reaction cyclo[CH2CH2CH2CH2CH]* → cyclo[CH2CH2CH2CHCH]* + H* on β-Mo2N(001) by non-spin-polarized r2SCAN+rVV10//rev-vdW-DF2 (remark: the same calculation in rev-vdW-DF2 missed its lab check; these minima needn't be the lowest) => forward barrier from the local minimum just before the transition state 0.245 eV, reverse barrier from the local minimum just after the transition state 0.798 eV
reaction Al(CH3CH(CH2)CH3)Cl* → Al(CH3CH(CH2)CH3)* + Cl* on Al3Sc(111) by non-spin-polarized r2SCAN+rVV10//rev-vdW-DF2 (remark: the same calculation in rev-vdW-DF2 missed its lab check; these minima needn't be the lowest) => forward barrier from the local minimum just before the transition state 0.172 eV, reverse barrier from the local minimum just after the transition state 0.027 eV